Computed values

Compound	System	Method	Remark	Dissociation constant (pKa, 25 °C)
dissociation of aqueous [Al(C₅H₇O₂)(H₂O)₄]²⁺ into [Al(C₅H₇O₂)(OH)(H₂O)₃]⁺ and H⁺	ligand, in any protonation state: acetylacetonate	DLPNO-CCSD(T)/CBS//B3LYP-D4 plus ωB97M-V/SMD solvation with no outer waters and a literature proton hydration energy	the same calculation in ωB97M-V/SMD missed its lab check; the method's mean absolute error on like measurements is 4.4 log units	1.7
reaction [Mg(OH)(H₂O)₅]⁺(aq) ⇌ [Mg(OH)₂(H₂O)₄](aq) + H⁺(aq)	-	ωB97M-V/C-PCM//B3LYP-D4 with no outer waters and a literature proton hydration energy	the same calculation in ωB97M-V/SMD missed its lab check	14.6
aqueous deprotonation step [MoOF₄(OH)]⁻ → [MoO₂F₄]²⁻ + H⁺	-	PBE0-D3(BJ)/SMD//B3LYP-D4 with no outer waters and a literature proton hydration energy	the same calculation in ωB97M-V/SMD missed its lab check; the method's mean absolute error on like measurements is 4.1 log units	0.5
dissociation of aqueous [Pd(C₃H₄N₂)(H₂O)₃]²⁺ into [Pd(C₃H₄N₂)(OH)(H₂O)₂]⁺ and H⁺	ligand, in any protonation state: imidazole	r2SCAN-D4/SMD//B3LYP-D4 with 12 explicit outer waters	the same calculation in ωB97M-V/SMD missed its lab check; the method's mean absolute error on like measurements is 2.6 log units; a structure keeps a stray imaginary mode	2.7
[WO₂(C₂H₄O₂)(OH)₂(H₂O)] = [WO₂(C₂H₃O₂)(OH)₂(H₂O)]⁻ + H⁺ in aqueous solution	ligand, in any protonation state: acetate	DLPNO-CCSD(T)/CBS//B3LYP-D4 plus ωB97M-V/SMD solvation with no outer waters and a literature proton hydration energy	the same calculation in ωB97M-V/SMD missed its lab check; the method's mean absolute error on like measurements is 4.4 log units	1.8
[Ir(OH)₃(H₂O)₃] = [Ir(OH)₄(H₂O)₂]⁻ + H⁺ in aqueous solution	-	r2SCAN-D4/SMD//B3LYP-D4 with no outer waters and a literature proton hydration energy	the same calculation in ωB97M-V/SMD missed its lab check; the method's mean absolute error on like measurements is 4.0 log units	11.5
ionization of aqueous C₆H₆O to C₆H₅O⁻ and H⁺	ligand, in any protonation state: phenolate	ωB97M-V/SMD//B3LYP-D4 with 12 explicit outer waters plus a DLPNO-CCSD(T) correction found without them	the method's mean absolute error on like measurements is 1.0 log units	9.2
aqueous equilibrium [LaF4(H2O)3]⁻ ⇌ [LaF4(OH)(H2O)]²⁻ + H2O + H⁺	-	r2SCAN-D4/SMD//B3LYP-D4 with 12 explicit outer waters	the same calculation in ωB97M-V/SMD missed its lab check; the method's mean absolute error on like measurements is 2.6 log units	16.4